VFe14Ga in Cmmm was studied in DFT-r2SCAN, where its electrons per atom (filled shells, V 3d) equals 3.9, its band centre from the Fermi level (filled shells, V 3d) equals -2.59 eV, its electrons per atom (filled shells, Fe 3d) equals 6.8, its band centre from the Fermi level (filled shells, Fe 3d) equals -2.46 eV, its electrons per atom (filled shells, Ga 4s) equals 1.3 and its band centre from the Fermi level (filled shells, Ga 4s) equals -7.85 eV. Within DFT-r2SCAN, MnPt₆Zn₅ in No. 65 is found to have a field gradient Vzz (Mn) of -2.15 ×10²¹ V/m², a field gradient's asymmetry (Mn) of 0.11, a quadrupole coupling size (Mn) of 17.1 MHz and a highest NQR line (Mn) of 5.13 MHz. Within DFT-r2SCAN, Ca₃Co₂H₁₂ in No. 164 is found to have an electron density of states mass of 3.6 m_e, an effective density of conduction states at 300 K of 1.7e+20 per cm³, a distance to the next conduction band of 0.67 eV, a hole mass of 45 m_e, a hole density of states mass of 45 m_e and an effective density of valence states at 300 K of 7.5e+21 per cm³. AgF in No. 194 was studied in DFT-r2SCAN, where its shear modulus equals 11.8 GPa, its Young's modulus equals 33.6 GPa, its Poisson ratio equals 0.42, its density equals 7.43 g/cm³, its hydrostatic bulk modulus equals 61.2 GPa and its universal anisotropy index equals 1.5. Measurements on AgF (6-coordinated, Fm-3m) find a bulk modulus of 61 GPa. Measurements on AgF (Fm-3m) find a density of 7.076 g/cm³ (293 K). Within DFT-r2SCAN, Sc₄Pd₃Zn₂ in No. 12 is found to have a volume of 17.9 Å³/atom. Ti6RhTe2 in P-62m was studied in DFT-r2SCAN, where its interband ε2 (3 eV) equals 19 and its interband ε2 (5 eV) equals 7.4. Within r²SCAN+rVV10, Y₅BiSe₅ in No. 12 is found to have an absorption of a small sphere in water (400 to 700 nm) of 6.7 μm²/μm³ and an absorption of a small sphere in water (700 to 1350 nm) of 21 μm²/μm³. Within r²SCAN+rVV10 shifted to the HSE06 gap, Rb₂EuMgBi₂ in No. 115 is found to have a computed onset above band gap of 0.31 eV, an onset of direct absorption at 10 per μm of 1.37 eV, a direct absorption at 589 nm of 8.6 per μm and an efficiency of an ideal solar cell 0.5 μm thick by direct absorption of 26.0 %. Within DFT-r2SCAN, ScPd₄Cu in No. 65 is found to have a plasma frequency of 4.46 eV, a rms Fermi velocity of 6.11 ×10⁵ m/s, a resistivity times mean free path of 17.0 ×10⁻¹⁶ Ω m², a lowest plasma frequency of 4.12 eV, a highest plasma frequency of 4.62 eV and a resistivity times mean free path along best axis of 15.5 ×10⁻¹⁶ Ω m². Sc2Ru5GaB2 in P4/mbm was studied in DFT-r2SCAN, where its electrons per atom (filled shells, Ga 4p) equals 2.3, its band centre from the Fermi level (filled shells, Ga 4p) equals -3.16 eV, its electrons per atom (filled shells, B 2p) equals 2.4 and its band centre from the Fermi level (filled shells, B 2p) equals -3.89 eV. Within r²SCAN+rVV10, SrLa₃Se₄ in No. 65 is found to have an interband ε2 (0.5 eV) of 27, an interband ε2 (0.75 eV) of 5.4, an interband ε2 (1 eV) of 2.3, an interband ε2 (1.25 eV) of 1.6, an interband ε2 (1.5 eV) of 1.6 and an interband ε2 (2 eV) of 3.1. Nb₄GeB in No. 124 was studied in DFT-r2SCAN, where its bulk modulus equals 206 GPa. Within DFT-r2SCAN, Zr₂Cu₂Ga in No. 127 is found to have a mean Bader charge (Zr) of 1.46 e, a mean Bader charge (Cu) of -1.14 e and a mean Bader charge (Ga) of -0.64 e. La₃SnO₆ in No. 36 was studied in DFT-r2SCAN, where its states at the Fermi level equals 0.078 per eV per atom. Within DFT-r2SCAN, Zr3Mn3Ge2Si in P-62m is found to have an elastic constant (C11) of 219 GPa, an elastic constant (C12) of 59.7 GPa, an elastic constant (C13) of 87.6 GPa, an elastic constant (C33) of 208 GPa and an elastic constant (C44) of 106 GPa. TaCoIr in No. 194 was studied in DFT-r2SCAN, where its absorption of a small sphere in water (400 to 700 nm) equals 7.6 μm²/μm³ and its absorption of a small sphere in water (700 to 1350 nm) equals 3.1 μm²/μm³. CaCu5-type SrCu₅ was studied in DFT-r2SCAN, where its unscreened plasma energy of free electrons equals 5.82 eV, its least unscreened plasma energy over polarisations equals 4.81 eV, its lowest plasmon equals 7.15 eV, its plasmonic quality −ε1/ε2 at 633 nm equals 0.82, its sunlight absorbed by an opaque piece equals 29 % and its daylight through a 10 nm film equals 39 %. Within r²SCAN shifted to the HSE06 gap with spin–orbit coupling, orthorhombic perovskite CsCaI₃ is found to have a refractive index at long wavelengths of 1.85, an electronic permittivity of 3.42, a refractive index at 589 nm of 1.90, a birefringence at long wavelengths of 0.006, a birefringence at 589 nm of 0.006 and a Abbe number of 25. Na₂Sr₃ZrO₆ in No. 12 was studied in DFT-r2SCAN, where its computed least direct gap equals 4.25 eV. Rh in No. 63 was studied in DFT-r2SCAN, where its mean Bader basin volume (Rh) equals 13.9 Å³. Within DFT-r2SCAN, Ti₃FeRh₂ in No. 65 is found to have a resistivity times mean free path along worst axis of 13.4 ×10⁻¹⁶ Ω m² and a spin polarisation of current of 34 %. Within r²SCAN+rVV10, PdRh3Te8 in C2/m is found to have a shear modulus of 25.3 GPa, a Young's modulus of 66.4 GPa, a Poisson ratio of 0.31, a density of 8.22 g/cm³, a hydrostatic bulk modulus of 55.2 GPa and a universal anisotropy index of 0.84. Within DFT-r2SCAN, Ca₂PdZn₂ in No. 15 is found to have a states at the Fermi level per eV per atom of its element (Ca 3d) of 0.56, a states at the Fermi level per eV per atom of its element (Pd 4d) of 0.12 and a states at the Fermi level per eV per atom of its element (Zn 3d) of 0.007. Within r²SCAN+rVV10, BaBi₂ in No. 12 is found to have a states at the Fermi level per eV per atom of its element (Ba 5d) of 0.26, a states at the Fermi level per eV per atom of its element (Bi 6s) of 0.034 and a states at the Fermi level per eV per atom of its element (Bi 6p) of 0.51.